Calculated properties

RPBE gives Pt solute atom at the Σ3 (112) symmetric tilt grain boundary about [1-10] in fcc Rh (one solute atom per 0.71 nm²) (remark: the same calculation in r2SCAN missed its lab check) a segregation energy from a substitutional site in bulk Rh (negative if bound) (most stable site) of -0.10 eV.